Calculated properties

revTPSS run on MoSiC2 (space group R3m), Si_i^{0}, 28-atom cell (remark: doubtful: the average over energy may be far from the value at the Fermi level itself, and can even change the other way) finished: DOS within ~0.4 eV of EF = 0.434 states/eV per atom